Simulation summary

Compound, Space group, Theory, Result
Sc8Sn4S15N, I4/mmm, PBEsol, lattice constant a 10.35 Å; lattice constant c 10.45 Å
NbSnS2Se2, C2/m, rMS-RPBEl, density of states within about 0.4 eV of the Fermi level 0.307 states/eV per atom